First-principles data

hexagonal InPd₃Sn₂ [P-6m2] was studied in GGA-PBEsol (remark: doubtful), where its energy per atom referenced to the P6/mmm-ordered phase with 60% unlike pairs equals 47.80 meV/atom.
cubic CuNb₃ [Pm-3n] was studied in PET-OMat-S (machine-learned potential), where its G_VRH equals 57.47 GPa, its Young's modulus E in the Hill approximation equals 153.8 GPa, its elastic constant C11 equals 298.9 GPa, its elastic constant C12 equals 88.48 GPa, its elastic constant C44 equals 37.41 GPa and its VRH Poisson's ratio equals 0.338.